DFT results

Crystal & Symmetry & Case & Theory & Result \\
\hline
Ga3PdSc2 & P63/mmc & neutral Ga vacancy, 36-atom supercell & r2SCAN & DOS near EF (about ±0.4 eV) 0.725 states/eV per atom \\
D024 ZrPd3 & P63/mmc & (0001) surface, 11.5 Å film & r2SCAN & mean nearest-neighbour (NN) spacing 2.760 Å; extent of the slab's atomic coordinates along the surface normal 9.203 Å; closest atom–atom distance 2.749 Å \\